First-principles data

Crystal, Case, Functional, Remark, Shortest Mo-Ru distance [Å], Shortest Mo-Al distance [Å], Shortest Mo-Mo distance [Å], "Expansion normal to the boundary, relative to the clean one [Å]"
Σ5 (210)[001] symmetric tilt GB in CsCl-type RuAl with Mo on Al sites, 2.51 solutes per nm² of boundary, DFT (r2SCAN), the solute's site lies off the boundary plane, 2.58, 2.88, 2.98, 0.04